Simulation summary

Within r²SCAN, Mg2SbO2(AsO4) in No. 63 is found to have an electrons per atom (filled shells, Sb 5s) of 1.6, a band centre from the valence band top (filled shells, Sb 5s) of -6.10 eV, an electrons per atom (filled shells, Sb 5p) of 1.5, a band centre from the valence band top (filled shells, Sb 5p) of -3.29 eV, an electrons per atom (filled shells, As 4s) of 0.5 and a band centre from the valence band top (filled shells, As 4s) of -8.58 eV.